Simulation summary

Compound & Symmetry & Case & Theory & Remark & Result & observed \\
\hline
MoNb & - & (100) film, t ≈ 8 Å, outermost Mo atoms replaced with Ta & RPBE & - & theoretical electronic band gap 0.0 eV & - \\
C & - & silicon on a lattice site (Si_C) in a sheet, in-plane ε_xx = ε_yy = +3.2%, 1/32 substitution & HSE03 & - & theoretical widest gap in the density of states around E_F 0.280 eV; theoretical energy gap between occupied and unoccupied states 0.280 eV & - \\
ordered Sn0.3125Ge0.0625Si0.625 & P2 & magnesium substitutional on tin (Mg_Sn) (site 2 of 4), sublattice concentration 1/10 & r2SCAN meta-GGA & - & cell length a 5.724 angstrom; cell length b 11.58 angstrom; lattice parameter c 5.879 angstrom; mean dopant–neighbour distance over the 4 closest atoms 2.599 angstrom; relative change in volume per atom -0.135 % & - \\
C2N3Nb5 & Cm & neutral carbon self-interstitial (C_i), 30-atom supercell, referenced to the pure elements & PET-OMat-S (machine-learned potential) & - & formation energy E_f 2.9 eV & - \\
GaAl3Sb2As2 & Amm2 & - & r2SCAN+D3(BJ) & doubtful: it includes the strain energy of another functional's geometry & enthalpy of mixing ΔH_mix from the Amm2 end members GaAl3As4 and GaAl3Sb4 36.34 meV per atom & - \\
rock-salt InN(0 0 1) surface & - & 9.4 Å thick film & DFT (PBE) & - & surface energy 0.7 J/m^2 & - \\
moganite (O2Si) & - & (0 0 1)-oriented surface, 13.7 Å thick film & DFT (PBEsol) & - & surface energy 2.2 J/m^2 & O2Si (amorphous): mean surface energy 0.26 J/m² (296 K, total surface energy, anhydrous, heat of solution) \\
rock-salt BaTe(1 1 0) surface & - & 22.6 Å thick film & DFT (PBEsol) & - & VBM depth below vacuum 4.0 eV & BaTe (cubic, Fm-3m): ionisation energy 4.8 eV (298 K, photoelectric threshold) \\
MgZnO2 & R-3m & (11-20) surface, 9.1 Å film & DFT-LDA & - & VBM depth below vacuum 5.0 eV & - \\
t-Te & - & neutral oxygen interstitial (O_i), 27-atom supercell, referenced to the pure elements & LAK & doubtful: it includes the strain energy of another functional's geometry & formation energy E_f -0.4 eV & - \\
CdSeTeZn(11-20) surface & R3m & 4.3 Å thick film & DFT (PBEsol) & - & conduction band minimum below the vacuum level 3.5 eV & - \\
ordered In0.8Al0.2As & Cm & neutral vacancy on the indium sublattice (V_In) (site 1 of 4), 30-atom supercell, referenced to the pure elements & PET-OMat-S+D3(BJ) (machine-learned potential) & - & formation energy E_f 3.1 eV & - \\
CuLaOTe & P4/nmm & - & PET-OMAD-S (machine-learned potential) & - & atomic volume 20 Å3/atom & - \\
orthorhombic CCo2 & - & nitrogen substitutional on carbon (N_C), 25% N doping, +3.6% biaxial strain in the (001) plane & DFT (PBE) & doubtful & density of states N(E) averaged over approximately E_F ± 0.4 eV 0.995 states/eV per atom & - \\
Ga & Cmce & (010) surface, 15.3 Å film & DFT-LDA & - & density of states N(E) averaged over approximately E_F ± 0.2 eV 0.478 states/eV per atom & - \\
BaCuFeO5Y & P4mm & nitrogen substitutional on oxygen (N_O) (5-fold site), x_N = 20% & r2SCAN meta-GGA & - & density of states N(E) averaged over approximately E_F ± 0.4 eV 0.191 states/eV per atom; DOS spin polarization near E_F 41.26 %; net spin magnetisation per cell 3.768 μB; max. atomic spin moment m_s 3.076 μB & - \\
alpha-NiS(11-20) surface & - & 6.8 Å thick film & DFT-LDA & - & density of states N(E) averaged over approximately E_F ± 0.4 eV 1.027 states/eV per atom & - \\
ordered AlTe0.5Se0.5 & - & neutral vacancy on the tellurium sublattice (V_Te) in a sheet, periodic cell with 36 atoms & DFT (PBEsol) & doubtful & VBM depth below vacuum 5.4 eV & - \\
Rb2AgSbI6 & P4/mmm & - & PET-MAD-S 1.6 (machine-learned potential) & - & ΔH_f -1.0 eV atom⁻¹ & - \\
Si2Sn(1 0 0) surface & I-4m2 & 8.3-Å-thick slab passivated with hydrogen & HSE06@PBE & - & theoretical electronic band gap 1.4 eV & - \\
GeN2OSi & Cc & - & DFT (PBE) & - & ΔH_f -1.1 eV atom⁻¹ & - \\
CrN5Nb4(1 1 0) surface & I4/mmm & 8.6 Å thick film & vdW-DF-cx & not the ground state & vacuum work function 3.2 eV & - \\
TaNbCP & P-6m2 & (11-20) surface, 4.0 Å film & DFT (PBE) & - & theoretical electronic band gap 0.0 eV & - \\
HfO4Sn(1 0 1) surface & I41/amd & 9.7 Å thick film & DFT (PBE) & - & VBM depth below vacuum 6.4 eV & - \\